Simulation summary

1. a 6-atom Cu cluster on Si(111), with one CH3 on each top Si atom, lowest form found, unreacted with the surface: DFT (PBEsol) (remark: the same calculation in r2SCAN+rVV10 missed its lab check; includes a change of depth between the clusters; rests on an intact structure that is metastable against reacting with the surface) E_frag (3 + 3 atoms, fragments adsorbed) -2.53 eV